Calculations on B at the C position (B<sub>C</sub>) (site 1 of 8) in monoclinic C<sub>8</sub>NbSi<sub>4</sub>Zr<sub>3</sub> (Pm, no. 6) (site fraction 1/16) with r²SCAN-L yield a DOS near E<sub>F</sub> (about ±0.4 eV) of 0.171 states/eV per atom. Calculations on the neutral Ag vacancy (V<sub>Ag</sub>) (next to 6 Ag and 6 In) in triclinic Ag<sub>5</sub>In<sub>4</sub> intermetallic (P-1, no. 2) (36 atoms/cell) with r²SCAN yield a DOS near E<sub>F</sub> (about ±0.4 eV) of 0.328 states/eV per atom. With r²SCAN+D3(BJ)-ATM, we obtain for SrAg2Al5 (Immm) a DOS near E<sub>F</sub> (about ±0.4 eV) of 0.272 states/eV per atom. With r²SCAN, we obtain for In at the Si position (In<sub>Si</sub>) in hexagonal cobalt silicide (Co<sub>3</sub>Si) (P6<sub>3</sub>/mmc, no. 194) (site fraction 1/6) (remark: doubtful: the cells may be in different spin or electronic states, so their differences needn't come from the stated change) a DOS near E<sub>F</sub> (about ±0.4 eV) of 0.944 states/eV per atom. Calculations on Pt at the Ir position (Pt<sub>Ir</sub>) in hexagonal strontium iridium oxide (Sr<sub>5</sub>Ir<sub>3</sub>O<sub>12</sub>) (P-62m, no. 189) (site fraction 1/6) with PBEsol yield a DOS near E<sub>F</sub> (about ±0.4 eV) of 0.493 states/eV per atom. With HSE06, we obtain for Pb at the Ta position (Pb<sub>Ta</sub>) (site 1 of 3) in tetragonal titanium tantalum carbide (TiTaC<sub>2</sub>) (P4mm, no. 99) (site fraction 1/12) a DOS near E<sub>F</sub> (about ±0.4 eV) of 0.221 states/eV per atom. With r²SCAN, we obtain for Al at the Ge position (Al<sub>Ge</sub>) in cubic barium platinum germanide (BaPt<sub>4</sub>Ge<sub>12</sub>) (Im-3, no. 204) (doped with 8.33% aluminum) a DOS near E<sub>F</sub> (about ±0.4 eV) of 0.433 states/eV per atom. Calculations on tetragonal potassium scandium bismuth selenide (K<sub>2</sub>Sc<sub>2</sub>Bi<sub>2</sub>Se) (I4/mmm, no. 139) with r²SCAN+D3(BJ) yield a DOS near E<sub>F</sub> (about ±0.4 eV) of 0.242 states/eV per atom. Calculations on Mg substituting for Ca in Ca2PdCuP2 (P-6m2) (1 in 18) with LDA yield a DOS near E<sub>F</sub> (about ±0.4 eV) of 0.226 states/eV per atom. Calculations on a neutral Pd-on-Ti antisite (Pd<sub>Ti</sub>) in cubic Ti<sub>6</sub>IrPd intermetallic (Pm-3, no. 200) (32 atoms/cell) with HSE06 yield a DOS near E<sub>F</sub> (about ±0.4 eV) of 0.863 states/eV per atom. With r²SCAN, we obtain for monoclinic lanthanum rhodium aluminum germanide (La<sub>2</sub>RhAl<sub>4</sub>Ge<sub>2</sub>) (C2/m, no. 12) a DOS near E<sub>F</sub> (about ±0.4 eV) of 0.403 states/eV per atom. Calculations on a neutral W-on-Ta antisite (W<sub>Ta</sub>) in cubic ordered Ta<sub>0.5</sub>Nb<sub>0.5</sub>W (Fm-3m, no. 225) (32 atoms/cell) with HSE06 yield a DOS near E<sub>F</sub> (about ±0.4 eV) of 0.631 states/eV per atom. Calculations on Ta2Mn3Ge (R-3m) with optB86b-vdW yield a DOS near E<sub>F</sub> (about ±0.4 eV) of 0.981 states/eV per atom, a spin polarization P close to the Fermi level of 44.04 % and a maximum local spin moment of 1.193 Bohr magnetons. Calculations on the neutral Hf vacancy (V<sub>Hf</sub>) (site 1 of 3) in rhombohedral hafnium sulfide (Hf<sub>2</sub>S<sub>3</sub>) (R-3, no. 148) (30 atoms/cell) with r²SCAN yield a DOS near E<sub>F</sub> (about ±0.4 eV) of 0.329 states/eV per atom. Calculations on a neutral Ge-on-Au antisite (Ge<sub>Au</sub>) in tetragonal calcium gold zinc germanide (CaAuZn<sub>2</sub>Ge) (I4mm, no. 107) (25 atoms/cell) with PBEsol yield a DOS near E<sub>F</sub> (about ±0.4 eV) of 0.312 states/eV per atom. With r²SCAN+D3(BJ), we obtain for monoclinic ordered OsOBr<sub>0.5</sub>Cl<sub>1.5</sub> (C2, no. 5) (remark: doubtful) a DOS near E<sub>F</sub> (about ±0.4 eV) of 0.250 states/eV per atom.